Simulation summary

We ran HSE on LuPt2Si2 (space group I4/mmm) (remark: not checked against measurements; the lattice has imaginary phonons at 295 K in one or more functionals) and found that its specific Sharvin conductance, (001) plane is 0.733 ×10¹⁵ S/m², its specific Sharvin conductance, (100) plane is 0.611 ×10¹⁵ S/m², its specific Sharvin conductance, (110) plane is 0.592 ×10¹⁵ S/m², its specific Sharvin conductance, (101) plane is 0.642 ×10¹⁵ S/m², its specific Sharvin conductance, (111) plane is 0.613 ×10¹⁵ S/m² and its ballistic conductance per area, mean over all planes is 0.662 ×10¹⁵ S/m².
We ran r²SCAN on La3Ru8B6 (space group Fmmm) (r2SCAN structure, axes a < b < c) and found that its specific Sharvin conductance, (111) plane is 0.543 ×10¹⁵ S/m².
We ran GGA-PBEsol on YRh$_3$ (space group P6$_3$/mmc) (r2SCAN-relaxed structure) and found that its specific Sharvin conductance, (0001) plane is 0.455 ×10¹⁵ S/m², its specific Sharvin conductance, (10$\bar{1}$0) plane is 0.582 ×10¹⁵ S/m², its specific Sharvin conductance, (11$\bar{2}$0) plane is 0.606 ×10¹⁵ S/m² and its specific Sharvin conductance, (10$\bar{1}$1) plane is 0.584 ×10¹⁵ S/m².
When 1T-RhTe$_2$ (space group P$\bar{3}$m1) (r2SCAN-relaxed structure) is calculated with HSE (remark: without dispersion, so weakly bound layers or chains may lie too far apart), the specific Sharvin conductance, (0001) plane is 0.399 ×10¹⁵ S/m², the specific Sharvin conductance, (10$\bar{1}$0) plane is 0.572 ×10¹⁵ S/m², the specific Sharvin conductance, (11$\bar{2}$0) plane is 0.573 ×10¹⁵ S/m² and the specific Sharvin conductance, (10$\bar{1}$1) plane is 0.523 ×10¹⁵ S/m².
We ran r²SCAN with spin–orbit coupling on Mo2N (space group I41/amd) (r2SCAN structure) (remark: the lattice has imaginary phonons at 295 K in one or more functionals) and found that its specific Sharvin conductance, (001) plane is 0.841 ×10¹⁵ S/m², its specific Sharvin conductance, (100) plane is 0.925 ×10¹⁵ S/m², its specific Sharvin conductance, (110) plane is 0.918 ×10¹⁵ S/m², its specific Sharvin conductance, (101) plane is 0.915 ×10¹⁵ S/m² and its specific Sharvin conductance, (111) plane is 0.919 ×10¹⁵ S/m².
When Li$_2$PtGa (space group F$\bar{4}$3m) is calculated with r²SCAN with spin–orbit coupling (remark: not checked against measurements), the specific Sharvin conductance, (001) plane is 0.863 ×10¹⁵ S/m², the specific Sharvin conductance, (110) plane is 0.825 ×10¹⁵ S/m², the specific Sharvin conductance, (111) plane is 0.825 ×10¹⁵ S/m² and the ballistic conductance per area, mean over all planes is 0.838 ×10¹⁵ S/m².
When Mo3Ni2N (space group P4132) (r2SCAN structure) is calculated with LAK, the specific Sharvin conductance, (001) plane is 0.182 ×10¹⁵ S/m², the specific Sharvin conductance, (110) plane is 0.168 ×10¹⁵ S/m² and the specific Sharvin conductance, (111) plane is 0.175 ×10¹⁵ S/m².
When L12 Pt$_3$Sn (space group Pm$\bar{3}$m) (r2SCAN-relaxed structure) is calculated with GGA-PBEsol (remark: the lattice has imaginary phonons at 295 K in one or more functionals), the specific Sharvin conductance, (001) plane is 0.211 ×10¹⁵ S/m², the specific Sharvin conductance, (110) plane is 0.242 ×10¹⁵ S/m² and the specific Sharvin conductance, (111) plane is 0.246 ×10¹⁵ S/m².
When Li2AgSn (space group F-43m) (r2SCAN structure) is calculated with HSE, the specific Sharvin conductance, (001) plane is 0.612 ×10¹⁵ S/m², the specific Sharvin conductance, (110) plane is 0.611 ×10¹⁵ S/m² and the specific Sharvin conductance, (111) plane is 0.626 ×10¹⁵ S/m².
We ran GGA-PBEsol on In$_5$Bi$_3$ (space group I4/mcm) (r2SCAN-relaxed structure) (remark: without dispersion, so weakly bound layers or chains may lie too far apart) and found that its specific Sharvin conductance, (001) plane is 0.348 ×10¹⁵ S/m², its specific Sharvin conductance, (100) plane is 0.449 ×10¹⁵ S/m², its specific Sharvin conductance, (110) plane is 0.429 ×10¹⁵ S/m², its specific Sharvin conductance, (101) plane is 0.430 ×10¹⁵ S/m² and its specific Sharvin conductance, (111) plane is 0.428 ×10¹⁵ S/m².
When CaAg2Ge2 (space group I4/mmm) is calculated with TASK (remark: not checked against measurements), the specific Sharvin conductance, (001) plane is 0.550 ×10¹⁵ S/m², the specific Sharvin conductance, (100) plane is 0.418 ×10¹⁵ S/m², the specific Sharvin conductance, (110) plane is 0.436 ×10¹⁵ S/m², the specific Sharvin conductance, (101) plane is 0.445 ×10¹⁵ S/m², the specific Sharvin conductance, (111) plane is 0.441 ×10¹⁵ S/m² and the ballistic conductance per area, mean over all planes is 0.473 ×10¹⁵ S/m².
When Au$_2$InGa$_2$ (space group P6$_3$/mmc) is calculated with r²SCAN (remark: not checked against measurements), the specific Sharvin conductance, (0001) plane is 0.482 ×10¹⁵ S/m², the specific Sharvin conductance, (10$\bar{1}$0) plane is 0.677 ×10¹⁵ S/m², the specific Sharvin conductance, (11$\bar{2}$0) plane is 0.689 ×10¹⁵ S/m², the specific Sharvin conductance, (10$\bar{1}$1) plane is 0.666 ×10¹⁵ S/m² and the ballistic conductance per area, mean over all planes is 0.611 ×10¹⁵ S/m².